Simulation summary

At the rev-vdW-DF2 level, Rh–CH2CHCHCH2 bond cleavage in adsorbed Rh(CH2CHCHCH2), giving Rh* + CH2CHCHCH2*, on Rh(211) (remark: this method puts whole depositions too far uphill) shows a reaction energy relative to isolated adsorbed species, without coadsorbate interactions of -0.09 eV.